Calculated properties

When B2 MgAu is calculated with AM05, the density of states within about 0.2 eV of the Fermi level is 0.275 states/eV per atom and the mean Fermi velocity is 13.74 10⁵ m/s.

We ran GGA-PBEsol on hafnium tantalum vanadium silicide (HfTaV2Si4) in Pmmm and found that its density of states within about 0.2 eV of the Fermi level is 0.593 states/eV per atom.